DFT results

low-density a-InGaZnO4 (ρ = 5.53 g/cm³), In atom (bonded to 5 O; 3.63 Å from the defect) at interstitial H (charge +1; as a hydroxyl; nearest metals Zn at 2.5 Å, In at 2.6 Å, In at 2.6 Å, In at 2.7 Å and Ga at 2.9 Å) / HSE06 on r2SCAN geometries (remark: such values missed their lab check, which had only other elements; a learned potential made the glass) / quadrupole coupling C_Q of ¹¹⁵In -125 MHz